First-principles data

With r2SCAN ΔSCF, we obtain for a Ga atom (with a share of the trapped electrons; neighbours O at 1.89, 1.90, 1.95 and 2.19 Å; nearest metal Zn at 2.60 Å; 3.64 Å from the defect) at an O vacancy holding one H (charge -1; as H on metal; the missing O was bonded to 2 In and 2 Zn; nearest metals Zn at 1.8 Å, In at 2.1 Å, Zn at 2.1 Å, In at 2.4 Å and Ga at 3.3 Å) in amorphous InGaZnO₄ generated with a cooling rate of 270 K/ps (remark: not checked against measurements; a learned potential made the glass; it may ionize in a larger cell; metals trap two of the electrons, and in HSE06 such forms are almost never as stable as charge +1; without the cell's charged background, about 0.2 eV higher per unit of positive charge) a Ga 2p binding energy relative to the average for gallium in the defect-free film of -0.67 eV.
Calculations on the reaction O-Hf(C5H5)(NMe2)2* + H → O-Hf(C5H5)(NMe2)* + HNMe2 (ligand's removal by a hydrogen atom; following O-H* + HfCp(NMe2)3 → O-Hf(C5H5)(NMe2)2* + HNMe2; the grafted Hf is bonded to one O of the surface) on α-cristobalite SiO2(101) with 4.9 single silanols per nm² (1.63 nm² cell) with r2SCAN+rVV10 yield a d(H–N) at the TS (bond formed) of 1.36 Å, a d(Hf–N) at the TS (bond cleaved) of 2.18 Å and a lower limit of the transition-state imaginary frequency of 1088 cm^-1.